DFT results

compound  symmetry  system  method  remark  result
cubic B1 N1  F-43m  Frank partial of interstitial type, Burgers vector b = 1/3⟨111⟩, dislocation line ∥ ⟨110⟩, stacking fault plane (111), most stable core found, periodic dipole array, core–core distance 12 Å  r2SCAN  not checked against measurements  coefficient of ln(R/r_c) in the elastic energy per unit length 1.013 eV/Å; excess volume per unit length, mean of the B and N cores 2.5 Å³/Å
hexagonal In1 N1  P6_3mc  basal 30° Shockley partial, Burgers vector 1/3⟨1-100⟩, line along ⟨11-20⟩, glide plane (0001), core structure: glide set, unreconstructed, dipole array with cores 17 Å apart  r2SCAN  not checked against measurements  coefficient of ln(R/r_c) in the elastic energy per unit length 0.128 eV/Å; excess volume per unit length, mean of the In and N cores 1.6 Å³/Å
cubic Se1 Zn1  F-43m  perfect 60° dislocation, b = 1/2⟨110⟩, line direction ⟨110⟩, slip plane (111), lowest-energy core found, periodic dislocation dipole, core separation 19 Å  r2SCAN  not checked against measurements  coefficient of ln(R/r_c) in the elastic energy per unit length 0.316 eV/Å; excess volume per unit length, mean of the Se and Zn cores 1.5 Å³/Å
hexagonal O1 Zn1  P6_3mc  basal 90° Shockley partial, Burgers vector 1/3⟨1-100⟩, line along ⟨11-20⟩, glide plane (0001), core structure: glide set, unreconstructed, dipole array with cores 15 Å apart  r2SCAN  not checked against measurements  coefficient of ln(R/r_c) in the elastic energy per unit length 0.120 eV/Å; excess volume per unit length, mean of the O and Zn cores 0.4 Å³/Å
cubic Ge  Fd-3m  perfect 60° dislocation, Burgers vector 1/2⟨110⟩, line along ⟨110⟩, glide plane (111), core structure: glide set, with a 5/7 ring and a single period, dipole array with cores 20 Å apart  r2SCAN  not checked against measurements  coefficient of ln(R/r_c) in the elastic energy per unit length 0.515 eV/Å; excess volume per unit length, ΔV/L 2.2 Å³/Å
cubic B1 P1  F-43m  Frank partial of vacancy type, Burgers vector b = 1/3⟨111⟩, dislocation line ∥ ⟨110⟩, stacking fault plane (111), most stable core found, periodic dipole array, core–core distance 13 Å  r2SCAN  not checked against measurements  coefficient of ln(R/r_c) in the elastic energy per unit length 0.687 eV/Å; excess volume per unit length, mean of the B and P cores 3.1 Å³/Å
cubic C  Fd-3m  perfect screw dislocation, b = 1/2⟨110⟩, line direction ⟨110⟩, lowest-energy core found, periodic dislocation dipole, core separation 10 Å  r2SCAN  not checked against measurements  coefficient of ln(R/r_c) in the elastic energy per unit length 1.703 eV/Å; excess volume per unit length, ΔV/L 2.4 Å³/Å
InAs  F-43m  Frank partial of vacancy type, Burgers vector 1/3⟨111⟩, line along ⟨110⟩, fault plane (111), lowest core structure found, dipole array with cores 16 Å apart  r2SCAN  not checked against measurements  coefficient of ln(R/r_c) in the elastic energy per unit length 0.261 eV/Å; excess volume per unit length, mean of the As and In cores 2.6 Å³/Å